Compound  Symmetry  Case  Method  Remark  ΔEf (q = -1, EF = E_VBM) at a hydrostatic volume change ΔV/V0 = -1.5% [meV]  ΔEf (q = -1, EF = E_VBM) at a hydrostatic volume change ΔV/V0 = +1.5% [meV]  Change in defect formation energy at -2% biaxial strain in the (001) plane for charge state -1, with the Fermi level at the VBM [meV]  Change in defect formation energy at +2% biaxial strain in the (001) plane for charge state -1, with the Fermi level at the VBM [meV]  E_form(ε = -1%) − E_form(ε = 0), uniaxial σ ∥ [100], q = -1, EF = EV, lowest-energy orientation [meV]  E_form(ε = +1%) − E_form(ε = 0), uniaxial σ ∥ [100], q = -1, EF = EV, lowest-energy orientation [meV]
hexagonal lanthanum oxide  #164  oxygen-hydrogen pair (O_i–H_i), in its lowest form at each charge  HSE  not checked against measurements  281  -273  174  -320  -66  -66